Computed values

At the r²SCAN level, an O atom (bonded to 3 In; 2.72 Å from the defect) at an O vacancy holding two H (charge +2; as one H on metal and a hydroxyl; the missing O was bonded to 2 In and 1 Ga; nearest metals Ga at 1.9 Å, In at 2.0 Å, In at 2.3 Å, Ga at 3.3 Å and Zn at 3.6 Å) in amorphous InGaZnO4 generated with a cooling rate of 3 K/ps (remark: not checked against measurements; a learned potential made the glass; without the cell's charged background, about 0.2 eV higher per unit of positive charge; with the core hole its sign may differ) shows an initial-state ΔBE(O 1s) vs. the O mean in the defect-free film of -0.17 eV and an initial-state O 1s core-level binding energy shift relative to the same atom in the defect-free structure of 0.29 eV.
According to r²SCAN, an O atom (bonded to 3 Ga; to 2 Ga and 1 Zn without the defect; 3.40 Å from the defect) at an O vacancy holding one H (charge -1; as H on metal; the missing O was bonded to 2 Ga and 1 Zn; nearest metals Ga at 1.3 Å, Ga at 2.0 Å, Zn at 2.1 Å, Ga at 3.1 Å and Ga at 3.3 Å) in amorphous Ga-Zn oxide (Ga:Zn = 2:1) (remark: not checked against measurements; a learned potential made the glass; metals trap two of the electrons, and in HSE06 such forms are almost never as stable as charge +1; without the cell's charged background, about 0.2 eV higher per unit of positive charge; with the core hole its sign may differ) has an initial-state ΔBE(O 1s) vs. the O mean in the defect-free film of 0.43 eV and an initial-state O 1s core-level binding energy shift relative to the same atom in the defect-free structure of -0.45 eV.
According to r²SCAN, an O atom (bonded to 1 Ga and 2 Zn; 2.72 Å from the defect) at interstitial H (charge -1; as H on metal; nearest metals Zn at 1.6 Å, Zn at 2.0 Å, Zn at 2.5 Å, Zn at 2.7 Å and Zn at 3.1 Å) in amorphous mixed oxide of indium, gallium and zinc in the atomic proportions 1:1:4 (remark: not checked against measurements; a learned potential made the glass; usually not the lowest form at this charge; without the cell's charged background, about 0.2 eV higher per unit of positive charge; with the core hole its sign may differ) has an initial-state ΔBE(O 1s) vs. the O mean in the defect-free film of -0.40 eV and an initial-state O 1s core-level binding energy shift relative to the same atom in the defect-free structure of -0.16 eV.
According to r²SCAN, an O atom (bonded to 2 Ga and 1 Zn; 3.02 Å from the defect) at an O vacancy (charge 0; the missing O was bonded to 1 In, 2 Ga and 1 Zn; nearest metals In at 1.4 Å, Ga at 1.8 Å, Zn at 2.5 Å, Ga at 2.5 Å and Ga at 3.5 Å) in amorphous In-Ga-Zn oxide (In:Ga:Zn = 1:2:1) (remark: not checked against measurements; a learned potential made the glass; with the core hole its sign may differ) has an initial-state ΔBE(O 1s) vs. the O mean in the defect-free film of 0.20 eV and an initial-state O 1s core-level binding energy shift relative to the same atom in the defect-free structure of 0.13 eV.
At the r²SCAN level, an O atom (bonded to 3 In and 1 Zn; to 3 In without the defect; 3.36 Å from the defect) at an O vacancy holding one H (charge -1; as H on metal; the missing O was bonded to 4 In; nearest metals In at 1.7 Å, In at 2.2 Å, In at 2.3 Å, In at 2.6 Å and In at 3.7 Å) in amorphous mixed oxide of indium, gallium and zinc in the atomic proportions 5:1:6 (remark: not checked against measurements; a learned potential made the glass; it may ionize in a larger cell; metals trap two of the electrons, and in HSE06 such forms are almost never as stable as charge +1; without the cell's charged background, about 0.2 eV higher per unit of positive charge; with the core hole its sign may differ) shows an initial-state ΔBE(O 1s) vs. the O mean in the defect-free film of -0.39 eV and an initial-state O 1s core-level binding energy shift relative to the same atom in the defect-free structure of -0.02 eV.
According to r²SCAN, an O atom (bonded to 2 In and 2 Zn; to 3 In and 1 Zn without the defect; 3.35 Å from the defect) at an O vacancy holding one H (charge +1; as H on metal; the missing O was bonded to 3 In and 1 Zn; nearest metals Zn at 1.6 Å, In at 2.1 Å, In at 2.6 Å, Zn at 3.0 Å and In at 3.0 Å) in amorphous mixed oxide of indium, gallium and zinc in the atomic proportions 5:1:3 (remark: not checked against measurements; a learned potential made the glass; without the cell's charged background, about 0.2 eV higher per unit of positive charge; with the core hole its sign may differ) has an initial-state ΔBE(O 1s) vs. the O mean in the defect-free film of -0.55 eV and an initial-state O 1s core-level binding energy shift relative to the same atom in the defect-free structure of -0.29 eV.
At the r²SCAN level, an O atom (bonded to 1 In and 2 Ga; 2.81 Å from the defect) at an O vacancy holding one H (charge +1; as H on metal; the missing O was bonded to 3 Ga; nearest metals Ga at 1.9 Å, Ga at 2.1 Å, Ga at 2.3 Å, In at 3.0 Å and Ga at 3.4 Å) in amorphous In-Ga oxide (In:Ga = 1:5) (remark: not checked against measurements; a learned potential made the glass; without the cell's charged background, about 0.2 eV higher per unit of positive charge; with the core hole its sign may differ) shows an initial-state ΔBE(O 1s) vs. the O mean in the defect-free film of -0.34 eV and an initial-state O 1s core-level binding energy shift relative to the same atom in the defect-free structure of 0.24 eV.
At the r²SCAN level, an O atom (of a hydroxyl; neighbours Ga at 1.89 Å (which has 4 O), Zn at 2.10 Å (4 O); H at 0.970 Å; 0.97 Å from the defect) at interstitial H (charge +1; as a hydroxyl; nearest metals Ga at 2.3 Å, Zn at 2.4 Å, Ga at 3.3 Å, Zn at 3.3 Å and Zn at 3.4 Å) in amorphous mixed oxide of indium, gallium and zinc in the atomic proportions 1:3:2 (remark: not checked against measurements; a learned potential made the glass; without the cell's charged background, about 0.2 eV higher per unit of positive charge; with the core hole its sign may differ) shows an initial-state ΔBE(O 1s) vs. the O mean in the defect-free film of 1.07 eV and an initial-state O 1s core-level binding energy shift relative to the same atom in the defect-free structure of 1.54 eV.